Calculated properties

HSE06-D3(BJ)//r²SCAN+rVV10 with a CCSD(T) cluster correction predicts that the etch step (*Si)3CH + F(g) → (*Si)3C• + HF(g) (F• taking H) on 4H-SiC(000-1):H (1 ML, one H per top C atom) (lateral cell area of 0.98 nm²) (remark: this method missed its lab check on barriers; no saddle was found; on the hexagonally stacked one of this polytype's two terraces; semilocal DFT tends to lower or remove radicals' barriers; the barrier from the intact adsorbed state is unknown) has an overall barrier (largest rise from any state to a later one, desorption included) of 0.34 eV.
rev-vdW-DF2//r²SCAN+rVV10 predicts that the etch step (*O)3Si(OH) + HF(g) + H2O(g) → (*O)2SiF(OH) + *OH + H2O(g) (HF breaking the Si-O back bond, with H2O as the proton's relay) on a-SiO2 with 2.1 OSiMe3/nm² and 2.1 OH/nm² (surface Si with pre-reaction bonds to O of 1.60, 1.61, 1.62 and 1.65 Å, of which the 1.61 Å one breaks, lateral cell area 1.45 nm²) (remark: r2SCAN+rVV10 missed its lab check on barriers; a better way to the gas may need less; a higher saddle may lie on the way; a lower path may exist; one patch of a glass that a learned potential made; one site of one small amorphous model) has an overall barrier (largest rise from any state to a later one, desorption included) of 1.93 eV.
r²SCAN+rVV10 gives the ligand transfer F* + SiI4 → I* + SiFI3, which hands I to a top Li atom (originally bonded to 5 F) on LiF(100) surface (lateral cell area of 1.18 nm²) (remark: this method missed its lab check on barriers; the product has a lower form) an overall barrier (largest rise from any state to a later one, desorption included) of 1.69 eV.
rev-vdW-DF2 gives outward diffusion of O at the Pd(111) surface (the most weakly bound atom of an adsorbed layer of 10.1 O atoms/nm² (6 per cell), with the others left on the surface, from its most stable site up to 2.15 Å deep to that on the surface) (remark: not checked against measurements; a host atom moved far off its site; metastable, as a structure with a displaced host atom lies lower; the highest saddle may be that of a move along the surface; the saddle leads to a state with another adatom moved) an overall barrier (without zero-point energy) of 0.76 eV.
r²SCAN+rVV10 on rescaled rev-vdW-DF2 geometries predicts that inward hopping of H atoms at the stepped (211) facet of Rh (15.5 at./nm² of adsorbed H (11 per simulation cell), weakest-bound atom migrating from the shallower (≤ 2.15 Å) to the deeper (2.15–4.3 Å) subsurface region, most stable site in each, others as surface spectators) (remark: not checked against measurements; the slab may have a lower magnetic state) has an overall barrier (without zero-point energy) of 0.44 eV.
r²SCAN+rVV10 gives the reaction O-H* + SiH(NMe2)3 → O-SiH(NMe2)2* + HNMe2 (first ligand exchange) on hydroxylated monoclinic ZrO2(-111) with 4.5×10¹⁴ cm⁻² bridging OH groups (1.33 nm² slab cell) (remark: this method missed its lab check on barriers; the path ends above the lowest product, and the step's own rise may be far lower) an overall barrier (largest rise from any state to a later one, desorption included) of 0.58 eV.
RPBE on rescaled rev-vdW-DF2 geometries gives outward diffusion of S at the Al-terminated γ-TiAl(110) surface (indices of the four-atom cell, 1.5 S atoms/nm², from its most stable site up to 2.15 Å deep to that on the surface) (remark: not checked against measurements; metastable, as a structure with a displaced host atom lies lower; the saddle leads to a state with a displaced host atom) an overall barrier (without zero-point energy) of 0.74 eV.
r²SCAN+rVV10 gives the ligand transfer F* + SiCl(CH3)3 → Cl* + SiF(CH3)3, which hands Cl to a top Zn atom (originally bonded to 4 F and 1 O) on fluorinated ZnO(10-10) in the wurtzite structure, 11.9×10¹⁴ F/cm² (lateral cell area of 1.34 nm²) (remark: this method missed its lab check on barriers; a more strongly bound state lies off this path; the surface is metastable, as it has a lower form) an overall barrier (largest rise from any state to a later one, desorption included) of 0.65 eV.
ωB97M-V//r²SCAN+rVV10 predicts that the reaction O-H* + VOCl3 → O-VOCl2* + HCl (first ligand exchange) on hydroxylated HfO2 (monoclinic) (-111), 2.3 terminal + 2.3 bridging OH/nm^2 (1.31 nm² slab cell) (remark: r2SCAN+rVV10 missed its lab check on barriers; a lower path may exist; the path ends above the lowest product, and the step's own rise may be far lower; the products lie above the transition state; the saddle covers only part of the step; the saddle may be that of another motion) has an overall barrier (largest rise from any state to a later one, desorption included) of 0.56 eV.
rev-vdW-DF2 predicts that outward N diffusion at IrSi(011) (Si-terminated) (axes b < a < c, outward move of the weakest-bound N from an adlayer of 5.1 atoms/nm² (4 per cell), from its most stable site no more than 2.15 Å below the surface to the most stable surface site, other N atoms left on the surface) (remark: not checked against measurements; the layer reconstructs the surface, and other reconstructions may be lower; a whole plane shifted sideways, so it may depend on the slab's size; metastable, as a structure with another adatom moved lies lower; the saddle leads to a state with another adatom moved) has an overall barrier (without zero-point energy) of 1.35 eV, a zero-point correction to the barrier of -0.04 eV and a rate prefactor (300 °C) of 9.3e+12 s⁻¹.
RPBE on rescaled rev-vdW-DF2 geometries predicts that migration of the O atom deeper into Ru at its (10-11) surface (15.1 at./nm² of adsorbed O (10 per simulation cell), weakest-bound atom migrating from the shallower (≤ 2.15 Å) to the deeper (2.15–4.3 Å) subsurface region, most stable site in each, others as surface spectators) (remark: not checked against measurements) has an overall barrier (without zero-point energy) of 2.14 eV.
BEEF-vdW on rescaled rev-vdW-DF2 geometries predicts that near-surface O diffusion into the Si-terminated TaSi2(10-12) slab (9.8 at./nm² of adsorbed O (10 per simulation cell), weakest-bound atom migrating from the shallower (≤ 2.15 Å) to the deeper (2.15–4.3 Å) subsurface region, most stable site in each, others as surface spectators) (remark: not checked against measurements; the saddle leads to a state with a displaced host atom) has an overall barrier (without zero-point energy) of 3.99 eV.